{"formula": "bare bixbyite In2O3(111)", "case": "C atom (bonded to 3 H and N; 4.9 Å above the adsorbate-free surface's top heavy atom; one of 2 alike) of intact adsorbed Hf(NEtMe)4, coverage 0.56 per nm²", "xc": "PBEsol ΔSCF on r2SCAN+rVV10 geometries", "remark": "not checked against measurements", "core-level C 1s binding-energy shift (relative to C bonded to 3 H and N in gaseous Hf(NEtMe)4, a mean over 4 such atoms) [eV]": -0.12}